Simulation summary

ωB97M-V//ωB97X-D3(BJ) gives F atom loss from gas-phase Si(SiH3)F2⁻ to give Si(SiH3)F⁻ (remark: not checked against measurements) a dissociation energy (T = 0 K) of 6.11 eV.
ωB97M-V//ωB97X-D3(BJ) gives the gas-phase dissociation SiCl3(OtBu)⁻ → SiCl2(OtBu) + Cl⁻ (remark: not checked against measurements) a dissociation energy (T = 0 K) of 1.54 eV.
ωB97M-V//ωB97X-D3(BJ) gives the gas-phase dissociation GeCl4(py)⁺ (in loosely held pieces) → GeCl4 + pyridine⁺ (py: pyridine) (remark: not checked against measurements; DFT may falsely share the charge between the ion's pieces) a dissociation energy (T = 0 K) of 0.35 eV.
ωB97M-V//ωB97X-D3(BJ) predicts that the gas-phase dissociation WOCl4(SMe2)⁻ → WCl4(SMe2)⁻ + O (remark: not checked against measurements; far from the other functionals) has a dissociation energy (T = 0 K) of 6.84 eV.